P at the Σ11 (113)[1-10] symmetric tilt grain boundary of fcc Ag, one impurity atom per 0.70 nm² by r2SCAN meta-GGA (remark: this method missed its lab check) => min E_seg vs. substitutional solute in bulk Ag (E_seg < 0: segregation favored) -0.07 eV